Simulation summary

N_O near the a-HfO₂/a-InGaZn₄O₇ interface, 2.8 Å into the amorphous HfO2 from interface 2, at a site bonded to 3 Hf + 1 Zn by r²SCAN (remark: one site in one model; a metastable level in HSE06; includes a wider rearrangement of the stack; the same calculation in HSE06 missed its lab check) => trap energy ET − EV for the +3/+2 transition, with respect to the a-InGaZn₄O₇ valence band 0.65 eV